Calculated properties

HISS gives a CsYMnBr6(11-20) slab (P312, #149) (14.0 Å slab) (remark: doubtful: it includes the strain energy of another functional's geometry) a surface energy σ of 0.2 J/m^2.
DFT-r2SCAN predicts that a neutral aluminum-on-indium antisite defect (Al_In) (site 2 of 3) in In3Al5N6P2 (P3m1, #156) (calculated in a cell of 64 atoms) has an average nearest-neighbor outward relaxation at the defect site of -0.211 Å and a largest host-atom relaxation distance of 0.245 Å.
PET-MAD-S 1.6 (machine-learned potential) predicts that MgPd2Zn5 (C2/m) has a volume of 15 Å3/atom.
DFT-HSE06 gives a Mn2Pt5Zn(100) slab (Pbam, #55) (13.6 Å slab) a magnetic moment per atom of 1.2 μ_B/atom.
r2SCAN+SOC predicts that Bi substituting for Sb (3-fold site) in BaSb3 (C2/m) (1 in 24) (remark: doubtful: it includes the strain energy of another functional's geometry) has a ΔE_sub of 0.2 eV.
DFT-PBEsol gives antimony at the silicon position (Sb_Si) in gadolinium pyrosilicate (Gd2Si2O7) (C2/m, #12) (1 out of 6) a lattice parameter a of 6.991 Å, a b lattice parameter of 9.192 Å, a cell parameter along the c axis of 4.811 Å, a mean dopant–neighbour distance over the 4 closest atoms of 1.959 Å and a volume change per atom of 2.526 %.
MACE-MPA-0 (machine-learned potential) predicts that In substituting for Si in Ni7Si (Fm-3m) (1 in 4) has a ΔE_sub of 1.6 eV.
mBEEF gives a neutral B interstitial in Mg5Pd4In4 (P-1) (26-atom cell, from the pure elements) (remark: doubtful: it includes the strain energy of another functional's geometry) an E_f of 2.5 eV.